r²SCAN gives a Cl_{O} center (next to 2 Ir and 1 Ru) in ruthenium iridium oxide RuIrO4 in Cmmm (1 in 16) a substitution energy E_sub of 2.84 eV.
HSE gives a Zn_{Pt} center (site 1 of 4) in cobalt platinum nickel silicide CoPt4Ni3Si8 in Pm (1 in 8) (remark: doubtful: it includes the strain energy of another functional's geometry) a substitution energy E_sub of 2.74 eV.
HSE predicts that an In_{Au} center in Cr-Pd-Au compound CrPd9Au2 in P4/mmm (1 in 4) (remark: not the ground state; doubtful) has a substitution energy E_sub of -2.06 eV.
r²SCAN+rVV10+SOC predicts that a Re_{Mo} center in Ti-W-Mo-Co compound TiWMo2Co12 in P-6m2 (1 in 6) has a substitution energy E_sub of 0.09 eV.